First-principles data

At the optB88-vdW level, beta-Be<sub>3</sub>N<sub>2</sub> shows a directionally averaged hole effective mass (harmonic mean) of 0.817 m₀. According to GLLB-SC, Mg<sub>2</sub>CdZnTe<sub>4</sub> (Cm, #8) has a directionally averaged hole effective mass (harmonic mean) of 0.436 m₀.